According to PET-OMAD-S (machine-learned potential), Cd_{Ga} (site 1 of 2) in defect chalcopyrite zinc gallium telluride (sublattice concentration 1/10) has a substitution energy of 0.31 eV.

According to r2SCAN, the (112̄0) facet of magnesium peroxide (space group R3̄m) (thickness t = 7.9 Å) (remark: doubtful: it includes the strain energy of another functional's geometry) has a surface energy of 1.64 J/m².

At the MEAM (force field) level, MnFe2Co (space group Cmmm) shows a volume of 11.7 Å³ per atom.

According to PBEsol, the (010) surface of NbAs2 (space group C2/m) (3.4 Å film) has a work function of 5.00 eV.

At the PBEsol level, the (0001) facet of ε-iron (thickness t = 9.5 Å) (remark: doubtful: it includes the strain energy of another functional's geometry) shows a surface energy of 3.36 J/m². Experiment gives Fe (phase not stated) a mean surface energy of 1.95 J/m² (crystal-vapor).

At the r2SCAN level, In_{Cd} in SnCdSe₂ (space group P4/mmm) (sublattice concentration 1/8) shows a lattice constant a of 4.148 Å, a lattice constant c of 5.861 Å, a mean distance from the doped site to its 6 nearest neighbours of 3.049 Å and a change in volume per atom of 0.720 %.

According to HSE06, the (101̄0) facet of hexagonal-diamond germanium (space group P6₃/mmc) (H-terminated 17.3 Å slab) (remark: doubtful: the step to a band edge, which was taken from another method's bands, may not hold here) has a theoretical smallest direct gap of 1.092 eV.

At the r2SCAN level, the (110) facet of InGa₂P₃ (space group Cmc2₁) (thickness t = 11.6 Å) shows an electron affinity of 3.76 eV.